Crystal & Symmetry & Method & Volume [Å³/atom] \\
\hline
C$_{28}$H$_{26}$N$_{2}$Te$_{2}$ & P$\bar{1}$ & r²SCAN+rVV10 & 10.1 \\